DFT results

crystal	system	theory	remark	log10 of the relative uptake rate on Ru(0001) versus Si2N2O at 150 °C	log10 of the relative uptake rate on Ru(0001) versus Si2N2O at 250 °C	log10 of the relative uptake rate on Ru(0001) versus Si2N2O at 350 °C
bare Ru(0001) versus amorphous Si2N2O with 1.7 NH2, 3.4 OH and 3.4 NH per nm²	initial uptake of tricarbonyl(2,3-dimethylbutadiene)ruthenium with no inhibitor, precursor at 10 Pa	transition-state theory on r2SCAN+rVV10 (no better than guessing on published processes)	this method missed its lab check on sticking probabilities; first steps on ideal surfaces, not a film's selectivity; one patch of a glass that a learned potential made; the slab has a lower form; this approach missed its lab check on selectivity; uptake on Ru(0001) may be too high	16.6	14.5	13.0